crystal  system  method  remark  result
free pair of neutral indium and antimony atoms  lowest state identified, atoms colliding head-on, vs. initial relative kinetic energy  scalar-relativistic LDA  not checked against measurements  minimum internuclear distance at a collision energy of 1 eV 2.019 angstrom; minimum internuclear distance at a collision energy of 3 eV 1.915 angstrom; minimum internuclear distance at a collision energy of 10 eV 1.725 angstrom; minimum internuclear distance at a collision energy of 30 eV 1.497 angstrom; minimum internuclear distance at a collision energy of 100 eV 1.227 angstrom; minimum internuclear distance at a collision energy of 300 eV 0.987 angstrom
fluorinated (110) surface of rutile SnO₂ bearing 9.3 F atoms per nm²  reaction Sn* + 4 F* + CH4(g) → Sn vacancy + SnF3(CH3)(g) + HF(g) at a top Sn atom (originally bonded to 5 O and 1 F), cell area 1.29 nm²  HSE06-D3(BJ)//r2SCAN+rVV10  r2SCAN+rVV10 missed its lab check on which materials etch; sensitive to the slab's thickness  total reaction energy per atom removed 5.89 eV